According to rVV10, a sheet of W3Mo2S6Se4 (Cm) (1 layer) has an electron effective mass m* of 0.44 m_0. According to DFT-HSE06, a 2D sheet of germanium diiodide (P63mc) (2 layers) has an electron effective mass m* of 0.22 m_0. According to HSE06+D3, a 2D sheet of phosphonium bromide (P4/nmm) (3 layers) has an electron effective mass m* of 0.72 m_0. At the r²SCAN+rVV10 level, In1 Sb1 Se1 (Pm) shows an electron effective mass m* of 0.36 m_0. According to DFT-r2SCAN, Ca4 Ge1 Se1 Te4 (I4) has an electron effective mass m* of 0.44 m_0. According to DFT (LDA), a sheet of Sb4S3Se3 (Pmc21) (1 layer) has an electron effective mass m* of 0.21 m_0. According to DFT-r2SCAN, Ca2Cd2P3 (C2/m) has an electron effective mass m* of 0.27 m_0. At the DFT-HSE06 level, zircon-type hafnium silicate shows an electron effective mass m* of 3.10 m_0. At the rSCAN level, Al1 Ga4 N8 Sc1 Y2 (Amm2) shows an electron effective mass m* of 0.25 m_0. At the GLLB-SC level, Ga6 S1 Se5 (Cm) shows an electron effective mass m* of 0.16 m_0. According to DFT-PBEsol, a 2D sheet of tin selenide (P21/m) (2 layers) (remark: doubtful: the cells may differ in a second way, such as a distortion that only some of them made, so their differences needn't come from the stated change) has an electron effective mass m* of 0.17 m_0. At the DFT-r2SCAN level, Ge1 Sb1 Te1 (Pnna) shows an electron effective mass m* of 0.41 m_0. According to r²SCAN+rVV10, Cd1 Co2 F6 (P-31m) has an electron effective mass m* of 0.49 m_0. According to HISS, Al2CS (I-42d) has an electron effective mass m* of 0.32 m_0. According to DFT (LDA), a 2D sheet of Br1 H1 Hf1 S1 (R3m) (2 layers) has an electron effective mass m* of 2.23 m_0. According to mBJ, La1 Li4 O8 Sb3 (I4mm) has an electron effective mass m* of 0.28 m_0.